Computed values

formula	space group	system	functional	remark	result	lab value
MoReS2Te2	P3m1	-	r²SCAN	-	density of states within about 0.2 eV of the Fermi energy 0.412 states/eV per atom	-
ordered Ta0.5Nb0.5Co3	P-6m2	+2.4% biaxial strain in the (0001) plane	LAK	-	density of states within about 0.2 eV of the Fermi energy 0.821 states/eV per atom	-
ordered W0.5Mo0.5N	P-3m1	+3% uniaxial strain along [0001]	LDA	-	density of states within about 0.2 eV of the Fermi energy 0.490 states/eV per atom; ⟨vF⟩ 6.906 10⁵ m/s	-
CCr2N	P-6m2	-	LDA	-	density of states within about 0.2 eV of the Fermi energy 0.486 states/eV per atom	-
Pt-Cu compound PtCu	P4mm	-	LDA	-	density of states within about 0.2 eV of the Fermi energy 0.753 states/eV per atom	-
B4InN5	R3m	-	r2SCAN+rVV10	-	density of states within about 0.2 eV of the Fermi energy 0.164 states/eV per atom	-
titanium vanadium silicide (TiVSi4)	Amm2	-	PBE	-	density of states within about 0.2 eV of the Fermi energy 0.503 states/eV per atom	-
Mn3AlC	Pm-3m	at 2.5 GPa	r²SCAN	-	density of states within about 0.2 eV of the Fermi energy 0.557 states/eV per atom; spin polarisation near the Fermi level -36.60 %; maximum local spin moment 3.174 μB	Mn3AlC (perovskite type, Pm-3m) at ambient pressure: ordered moment 1.25 μB (for Mn)
potassium copper gallium hydride (K2CuGaH6)	Fm-3m	at 3 GPa	revPBE+D3(BJ)	-	density of states within about 0.2 eV of the Fermi energy 0.107 states/eV per atom	-
thorium ruthenium silicide (ThRu3Si2)	P6/mmm	+3% biaxial strain in the (11-20) plane	r²SCAN	-	density of states within about 0.2 eV of the Fermi energy 0.693 states/eV per atom; strain-induced change in total energy 32.75 meV atom⁻¹; average in-plane normal stress (+ tensile, − compressive) 9.518 GPa	-
scandium titanium nitride (Sc3TiN4)	Pm-3m	+3% uniaxial strain along [111]	PBE	doubtful	density of states within about 0.2 eV of the Fermi energy 0.167 states/eV per atom	-
tantalum disulfide	-	sheet	PBE	-	density of states within about 0.2 eV of the Fermi energy 0.517 states/eV per atom; mean in-plane stiffness (2D Young's modulus) 95.07 N/m	-